Calculated properties

DFT-r2SCAN run on Al3NiPtRu (space group P4mm), point defect Zn_Pt, on 1 of 4 sublattice sites finished: density of electronic states g(E) within roughly 0.4 eV on either side of the Fermi level = 0.319 states/eV per atom
r2SCAN+SOC run on Cu2AgLiBa2As4 (space group P-4m2) finished: density of electronic states g(E) within roughly 0.4 eV on either side of the Fermi level = 0.366 states/eV per atom
DFT-r2SCAN run on Co4Ir2MoTa (space group Amm2), point defect Re_Mo, on 1 of 4 sublattice sites finished: density of electronic states g(E) within roughly 0.4 eV on either side of the Fermi level = 0.627 states/eV per atom, spin polarization near EF = -15.33 %, net spin magnetisation per cell = 13.25 μ_B, maximum local spin moment = 1.272 μ_B
DFT-r2SCAN run on Bi2ZnZr3Hf3 (space group P31m), point defect P_Bi, on 1 of 12 sublattice sites finished: density of electronic states g(E) within roughly 0.4 eV on either side of the Fermi level = 0.556 states/eV per atom
DFT-r2SCAN run on Y8GaSb3Te4 (space group R-3m), Pb substituting for Sb, 1 in 6 finished: density of electronic states g(E) within roughly 0.4 eV on either side of the Fermi level = 0.270 states/eV per atom
optB88-vdW run on NiAs-type NbS finished: density of electronic states g(E) within roughly 0.4 eV on either side of the Fermi level = 0.635 states/eV per atom
DFT-PBEsol run on AlIr5Mg2B2 (space group P4/mbm), point defect Pt_Ir (4-fold site), on 1 of 20 sublattice sites finished: density of electronic states g(E) within roughly 0.4 eV on either side of the Fermi level = 0.283 states/eV per atom
DFT-PBEsol run on SrRh2Zn2 (space group I4/mmm), neutral Zn-on-Rh antisite (6-fold site), 30-atom cell finished: density of electronic states g(E) within roughly 0.4 eV on either side of the Fermi level = 0.578 states/eV per atom
DFT-PBEsol run on Pd2TiZrSi4 (space group Pm), point defect Ge_Si (site 4 of 4), 25% Ge doping finished: density of electronic states g(E) within roughly 0.4 eV on either side of the Fermi level = 0.444 states/eV per atom
DFT (LDA) run on NiCo3P4 (space group Pm) finished: density of electronic states g(E) within roughly 0.4 eV on either side of the Fermi level = 0.561 states/eV per atom
DFT-PBEsol run on SrLaTi2O6 (space group Pmn21), H substituting for O (site 3 of 4), 1 in 24 finished: density of electronic states g(E) within roughly 0.4 eV on either side of the Fermi level = 0.317 states/eV per atom
DFT-PBEsol run on CuRh2Zr (space group P4/mmm), point defect Zn_Cu, on 1 of 8 sublattice sites (remark: doubtful) finished: density of electronic states g(E) within roughly 0.4 eV on either side of the Fermi level = 0.754 states/eV per atom